DFT results

When a free-standing (100) slab of polar orthorhombic (Pca21) HfO₂ with 6 cation layers (polar axis c, 1×2 cell, bare) is calculated with PBEsol on r2SCAN+rVV10 geometries (remark: not checked against measurements), the E_surf (mean of both faces) is 1.63 J/m^2, the E − E(bulk monoclinic P21/c) is 489.1 meV per cation, the E(parent bulk) − E(monoclinic P21/c bulk) is 60.0 meV per cation and the absolute electrostatic potential energy difference between the vacuum regions on either side of the slab is 0.00 eV.